At the HSE06 hybrid DFT level, the (11-20) face of ordered InP0.75As0.25 in P3m1, no. 156 (6.3 Å film) shows a mean distance to the nearest neighbour of 2.538 Å, a distance between the film's outermost nuclei of 4.809 Å and a shortest distance between two atoms of 2.493 Å. At the DFT (PBEsol) level, the (111) face of HoTl3 in Pm-3m, no. 221 (8.1 Å film) shows a mean distance to the nearest neighbour of 3.270 Å, a distance between the film's outermost nuclei of 5.601 Å and a shortest distance between two atoms of 3.262 Å. At the r2SCAN meta-GGA level, the (100) face of HfMoO4 in Cmmm, no. 65 (6.7 Å film) shows a mean distance to the nearest neighbour of 1.952 Å, a distance between the film's outermost nuclei of 6.214 Å and a shortest distance between two atoms of 1.860 Å. At the DFT (PBEsol) level, a (110)-oriented film of MnCo2Al (about 10 Å thick, with Sn for the outermost Al) shows a mean distance to the nearest neighbour of 2.410 Å, a height between the outermost atoms of 8.796 Å and a distance from a replaced site to the nearest atom of the rest of the film of 2.529 Å. At the r2SCAN meta-GGA level, the (110) surface of VW2Cr3 in P4/mmm (8.4 Å film) shows a mean distance to the nearest neighbour of 2.496 Å, a distance between the film's outermost nuclei of 6.267 Å and a shortest distance between two atoms of 2.454 Å. At the r2SCAN meta-GGA level, the (100) surface of SrMg2PtSi in I4mm (11.0 Å film) shows a mean distance to the nearest neighbour of 2.663 Å, a distance between the film's outermost nuclei of 8.893 Å and a shortest distance between two atoms of 2.315 Å. At the HSE06 hybrid DFT level, the (001) surface of LiAlSi2O6 in C2/c (9.8 Å film) shows a mean distance to the nearest neighbour of 1.650 Å, a distance between the film's outermost nuclei of 9.324 Å and a shortest distance between two atoms of 1.552 Å. At the r2SCAN meta-GGA level, the (110) face of ScPt2Zn in P4/mmm, no. 123 (9.3 Å film) shows a mean distance to the nearest neighbour of 2.687 Å, a distance between the film's outermost nuclei of 7.220 Å and a shortest distance between two atoms of 2.643 Å.